DFT results

r²SCAN molecular dynamics gives the recoil ejection of SiHCl2 from the surface of HCl-modified H-Si(110) (originally one H on each top Si, 4.8 HCl/nm² added) (kick along the outward normal to the group SiHCl2 as a whole, which has 1 Si-Si bond to the surface and whose Si lies 1.91 Å below the highest atom, 1.25 nm² cell at 0 K, one trajectory after a recoil of 4.862 eV) (remark: may be off, as the trajectory didn't conserve energy well) an atomic-sphere magnetic moment of the SiHCl2 group at t = 18.39 fs of 0.00 μ_B, an atomic-sphere magnetic moment of the SiHCl2 group at t = 35.99 fs of 0.00 μ_B, an atomic-sphere magnetic moment of the SiHCl2 group at t = 55.79 fs of 0.00 μ_B, an atomic-sphere magnetic moment of the SiHCl2 group at t = 82.19 fs of 0.00 μ_B, an atomic-sphere magnetic moment of the SiHCl2 group at t = 117.39 fs of 0.00 μ_B and an atomic-sphere magnetic moment of the SiHCl2 group at t = 299.99 fs of 0.47 μ_B.